- YFeSi in P4/nmm, tetragonal: DFT-r2SCAN net magnetization 1.0 μB per atom
- YAgW2O8 in C2/m, monoclinic: DFT-HSE06 calculated direct band gap 4.52 eV